With r2SCAN, we obtain for a Ga atom (bonded to 4 O; 2.54 Å from the defect) at an O vacancy holding two H (charge +2; as one H on metal and a hydroxyl; the missing O was bonded to 3 Ga; nearest metals Ga at 1.8 Å, Ga at 1.9 Å, Ga at 2.4 Å, Ga at 3.1 Å and Ga at 3.5 Å) in Ga2O3 with an amorphous structure (remark: such values missed their lab check; a learned potential made the glass) a C_Q(⁷¹Ga) of 8.2 MHz and an asymmetry parameter η of the electric field gradient tensor of 0.82.
Calculations on a Ga atom (bonded to 4 O; 3.41 Å from the defect) at interstitial H (charge -1; as a hydroxyl; nearest metals Zn at 2.5 Å, In at 2.7 Å, In at 2.7 Å, Zn at 3.1 Å and In at 3.3 Å) in reduced-density amorphous InGaZnO4 (ρ = 5.24 g cm⁻³) with HSE06 on r²SCAN geometries (remark: such values missed their lab check; a learned potential made the glass; it may ionize in a larger cell; metals trap two of the electrons, and in HSE06 such forms are almost never as stable as charge +1; includes a lasting rearrangement of the glass) yield a C_Q(⁷¹Ga) of -17.1 MHz.